DFT results

compound	case	functional	remark	result
near-interface V_O, SiO2 on the polar faces of GaN	4.8 Å into the amorphous SiO2 from interface 2, the N face, (000-1), of GaN against SiO2, at a site bonded to 2 Si	DFT (r2SCAN)	one site in one model; a metastable level in HSE06; the same calculation in HSE06 missed its lab check	+1/0 CTL relative to the GaN VBM 0.43 eV
vacant O site near the boundary between Al2O3 and GaN(0001)	2.9 Å into the amorphous Al2O3 from interface 2, the N face, (000-1), of GaN against Al2O3, at a site bonded to 3 Al	hybrid DFT (HSE06)	one site in one model; a metastable level; this method missed its lab check	+1/0 CTL relative to the GaN VBM 1.30 eV; E_CBM(GaN) − ε(+1/0) 1.91 eV; Fermi level above the amorphous Al2O3 VBM at which charge states +1 and 0 have equal formation energy 2.44 eV; separation between the amorphous Al2O3 conduction-band edge and the +1/0 trap level, E_C − E_t 3.00 eV